{"compound": "HfO₂(1̄11) (monoclinic, hydroxylated, 2.3 terminal OH nm⁻² + 2.3 bridging OH nm⁻²)", "system": "F atom (bonded to Hf of the surface) of intact adsorbed SF4, surface coverage 0.76 nm⁻²", "method": "HSE06 ΔSCF on r2SCAN+rVV10 geometries", "remark": "not checked against measurements; partly dissociated, with a bond stretched by over 18%; at best metastable, as a reacted form is lower", "ΔBE(F 1s) vs. F bonded to S at 1.66 Å in SF₄(g) [eV]": -3.39}